At the GFN1-xTB (tight binding) level, Al3P2As (I-4m2) shows a lowest q = 0 optical phonon frequency ν_opt (minus sign if imaginary) of 82.01 cm⁻¹.

At the DFT-PBE level, InAlO3 (#161) shows a volume of 10.6 Å³ per atom.

At the PET-OMat-S (machine-learned potential) level, ZrTa3Si4 (#25) shows a ΔE_f of -0.31 eV per atom.

At the PBE+D3(BJ) level, WMoN2Br2 (P-6m2) shows a DOS within ~0.2 eV of E_F of 0.708 states/eV per atom.

At the DFT-PBEsol level, HfZr3O8 (#123) (at p = 5 GPa) shows a lattice parameter a of 3.552 angstrom, a unit cell dimension c of 10.05 angstrom, a mass density of 7.596 g/cm³, a mean NN distance of 2.173 angstrom, a minimum first-shell coordination distance d_min of O of 2.167 angstrom and a longest O–neighbour distance in the first coordination sphere of 2.180 angstrom.

According to DFT (LDA), VTaNb2N4 (#166) (remark: doubtful: it includes the strain energy of another functional's geometry) has a ΔE_f of -1.60 eV per atom.

According to mBJ, Sn5GeSi10 (#3) has an effective mass of electrons of 0.27 m0.

According to PET-OMat-S (machine-learned potential), BaCu2S3 (#63) has a ΔE_f of -0.78 eV per atom.